Simulation summary

Formula, Symmetry, System, Method, Remark, A_iso(³¹P) [MHz], "Anisotropic part of the ³¹P hyperfine tensor, (A∥ − a_iso)/2 [MHz]"
ZB indium monophosphide, -, "carbon substituting for phosphorus paired with cadmium substituting for indium (C_P–Cd_In), charge -1, spin 1/2, about C3v symmetry, nucleus: P with 4 In at 2.55 to 2.61 Å, 3.93 Å from the atom with the most spin, mean of 3 alike", DD-PBE0 on HSE06 geometries, the isotropic part lacks core polarization, 37.8, 16.6
zinc-blende gallium monophosphide, -, "copper substituting for gallium (Cu_Ga), charge 0, spin 1, about C3v symmetry, nucleus: P with 4 Ga at 2.36 to 2.37 Å, 5.98 Å from the atom with the most spin, mean of 3 alike", PBEsol on HSE06 geometries, sensitive to the k-mesh; the isotropic part lacks core polarization; in a test radical the isotropic part was over 25% off the all-electron value, 5.43, 4.01
hafnon (hafnium(IV) silicate), -, "phosphorus substituting for silicon paired with a silicon vacancy (P_Si–V_Si), charge 0, spin 1/2, about C1 symmetry, nucleus: P with 4 O at 1.54 to 1.55 Å, part of the defect, 4.4 Å from the atom with the most spin", DD-PBE0 on HSE06 geometries, the isotropic part lacks core polarization, -0.26, 0.43
zinc-blende Si₀.₅Ge₀.₅, -, "phosphorus substituting for germanium paired with an oxygen interstitial defect (P_Ge–Oᵢ), an ordered alloy, charge 0, spin 1/2, about Cs symmetry, nucleus: P with 1 O at 1.59 Å and 3 Si at 2.31 to 2.32 Å, part of the defect and with the most spin", r²SCAN on HSE06 geometries, this charge is never the stable one; probably depends on the cell's size; sensitive to the k-mesh; the isotropic part lacks core polarization, 335, 35.7
bixbyite In2O3, Ia-3, "P on O's site, charge +2, spin 1/2, about C1 symmetry, nucleus: P with 1 O at 1.61 Å and 3 In at 2.36 to 2.74 Å, part of the defect and with the most spin", r²SCAN on HSE06 geometries, this charge is never the stable one; the isotropic part lacks core polarization, 213, 217